Simulation summary

Calculations on a thin (0001)-oriented layer of tungsten disilicide (about 9 Å thick, with arsenic in place of the outermost silicon) with RPBE yield a density of states within about 0.2 eV of the Fermi level of 0.624 states/eV per atom.
Calculations on CaCd3Si [P4/nmm] with PBEsol yield a formation energy of -0.15 eV per atom.
Calculations on rhombohedral ScInN2(11-20) [R-3m] (6.5 Å thick film) with B3LYP yield an electron affinity of 3.73 eV.
With LDA, we obtain for the (100) surface of costibite CoSbS [Pmn21] (9.1 Å film) a surface energy of 1.39 J/m².